Simulation summary

According to HSE06 on r2SCAN+rVV10 geometries, a free-standing (111) film of 2 cation layers cut from non-polar orthorhombic (Pbcn) HfO2 (indexed on a 4.9 × 5.7 × 5.2 Å cell, bare) (remark: not checked against measurements; the k-mesh can miss a band edge) has an ionization energy averaged over both surfaces of 7.80 eV, a χ (mean of both faces) of 2.47 eV and a calculated band gap (counting any surface states) of 5.34 eV.